DFT results

vdW-DF2 predicts that GeH4 adsorbed on bare Pt(111) (coverage 0.94 per nm², reacted: split into GeH (on Pt) and 3 × H (on Pt), 3 Ge-H bonds opened) has a closest bonding distance of adsorbate Ge to surface Pt of 2.45 Å.